Y₆As₃TeS₂ (C2/m, #12) / r²SCAN / interband contribution to ε_2 at 0.5 eV: 16 / interband contribution to ε_2 at 0.75 eV: 4.4 / interband contribution to ε_2 at 1 eV: 2.5 / interband contribution to ε_2 at 1.25 eV: 1.5 / interband contribution to ε_2 at 1.5 eV: 1.0 / interband contribution to ε_2 at 2 eV: 1.3
Ti2Co5SiB2 (P4/mbm) / r²SCAN / B 2p PDOS per atom integrated over occupied states: 2.8 / occupied B 2p band center relative to the Fermi level: -4.67 eV
Sc₃O₃(PO₄) (R3m, #160) / HSE / calculated minimum direct band gap: 6.90 eV / calculated band gap including spin-orbit coupling: 6.63 eV
NiRuZnGa (Pmmm, #47) / r²SCAN / interband contribution to ε_2 at 0.5 eV: 25 / interband contribution to ε_2 at 0.75 eV: 26 / interband contribution to ε_2 at 1 eV: 23 / interband contribution to ε_2 at 1.25 eV: 20 / interband contribution to ε_2 at 1.5 eV: 21 / interband contribution to ε_2 at 2 eV: 19
CsGdMgTe₃ (Cmcm, #63) / r2SCAN+rVV10 / calculated band gap: 1.98 eV
Pb₂CdS₃ (Imm2, #44) / r2SCAN+rVV10 / atomic volume: 24.7 A^3/atom
Zr₂Pd₉Ag (P4/mmm, #123) / r²SCAN / Zr 4d PDOS per atom integrated over occupied states: 2.7 / occupied Zr 4d band center relative to the Fermi level: -3.09 eV / Pd 4d PDOS per atom integrated over occupied states: 9.3 / occupied Pd 4d band center relative to the Fermi level: -2.76 eV / Ag 4d PDOS per atom integrated over occupied states: 9.8 / occupied Ag 4d band center relative to the Fermi level: -4.13 eV
CsNH₂ (P1, #1) / r²SCAN / average Bader volume of Cs: 39.9 Å^3 / average Bader volume of N: 22.3 Å^3 / average Bader volume of H: 6.4 Å^3
Ca₅Zn₂Sn₅ (Immm, #71) / r²SCAN / formation energy per atom: -0.61 eV atom⁻¹
V₂SiC (P6₃/mmc, #194) / r²SCAN / ω_p: 3.49 eV / root mean square (RMS) electron velocity on the Fermi surface: 3.30 ×10⁵ m/s / ρ·λ: 15.8 ×10⁻¹⁶ Ω m² / minimum plasma frequency: 3.34 eV / largest principal plasma frequency: 3.56 eV / product of bulk resistivity and mean free path (ρ_0λ) along the optimal axis: 15.2 ×10⁻¹⁶ Ω m²
Sr₃H₅Cl (Cmcm, #63) / r²SCAN / average Bader volume of Sr: 19.0 Å^3 / average Bader volume of H: 12.6 Å^3 / average Bader volume of Cl: 32.8 Å^3
EuOI (P4/nmm, #129) / r2SCAN+rVV10 / net magnetization: 0.95 T / spin polarization P at the Fermi energy: 97 %
YRh₂B₂C (I4/mmm, #139) / r²SCAN / magnitude of C_Q(B): 1.44 MHz / highest zero-field quadrupole resonance frequency of the B nuclei: 0.722 MHz / EFG tensor eigenvalue V_zz for C: -2.78 ×10²¹ V/m² / η of the EFG at C: 0.00
Y2Pt4AuGa3 (P-4m2) / r²SCAN / mean atoms-in-molecules (AIM) charge on Y: 1.87 e / mean atoms-in-molecules (AIM) charge on Pt: -1.15 e / mean atoms-in-molecules (AIM) charge on Au: -0.59 e / mean atoms-in-molecules (AIM) charge on Ga: 0.49 e
AlRu₂O₆ (P321, #150) / HSE / calculated minimum direct band gap: 0.66 eV
Al(SH)S (Pm, #6) / HSE / calculated minimum direct band gap: 4.85 eV / calculated band gap including spin-orbit coupling: 4.63 eV
YPd₁₂Sn₃ (P4/mmm, #123) / r²SCAN / density of states at the Fermi level: 0.13 per eV per atom
LaAl₃Br₁₂ (P3₁21, #152) / r2SCAN+rVV10 / bandgap pressure coefficient α_P: 184 meV/GPa / calculated bandgap volume deformation potential α_V: -1.73 eV / calculated derivative of the smallest direct gap with respect to ln V: -1.74 eV / bulk modulus B: 9.4 GPa
TiO(SO4)·H2O (P212121) / HSE / calculated band gap: 4.20 eV
RbOsH₂Cl₈ (P1̄, #2) / HSE / calculated minimum direct band gap: 2.32 eV
Na₃Cr₂ZrS₆ (C2/m, #12) / r²SCAN / ω_p: 0.94 eV / root mean square (RMS) electron velocity on the Fermi surface: 1.37 ×10⁵ m/s / ρ·λ: 80.5 ×10⁻¹⁶ Ω m² / minimum plasma frequency: 0.53 eV / largest principal plasma frequency: 1.12 eV / product of bulk resistivity and mean free path (ρ_0λ) along the optimal axis: 60.4 ×10⁻¹⁶ Ω m²
La₂YScBi₄ (P2/m, #10) / r2SCAN+rVV10 / density of states at the Fermi level: 0.12 per eV per atom
Mg₂CdCl₆ (C2/m, #12) / r2SCAN+rVV10 / minimum magnesium–chlorine bond distance d_min: 2.50 Å / minimum cadmium–chlorine bond distance d_min: 2.61 Å
LaPt₄Sn₂ (I4/mcm, #140) / r²SCAN / interband contribution to ε_2 at 0.5 eV: 35 / interband contribution to ε_2 at 0.75 eV: 29 / interband contribution to ε_2 at 1 eV: 25 / interband contribution to ε_2 at 1.25 eV: 19 / interband contribution to ε_2 at 1.5 eV: 16 / interband contribution to ε_2 at 2 eV: 23